[rev-vdW-DF2] CH₃OH adsorbed on F-precovered Rh(111) with 9.9 F atoms per nm², periodic surface cell of 1.01 square nanometres: total net Bader charge summed over the adsorbate atoms = 0.25 e, ΔΦ_ads = -0.80 eV, maximum harmonic vibrational wavenumber of the adsorbate = 3097 cm⁻¹
[hybrid DFT (HSE06)] β-silicon nitride (No. 176), selenium-on-nitrogen substitution, charge -2, spin 1/2, on the N site with 3 Si at a mean 1.74 Å, about C1 symmetry, nucleus: Si with 4 N at 1.70 to 1.75 Å, 5.51 Å from the atom with the most spin (remark: this charge is never the stable one; the isotropic part lacks core polarization): ²⁹Si HFC Axx (principal value of smallest magnitude) = -14.4 MHz, ²⁹Si principal hyperfine coupling constant (intermediate in magnitude) = -14.5 MHz, largest-magnitude principal value of the ²⁹Si hyperfine tensor = -17.3 MHz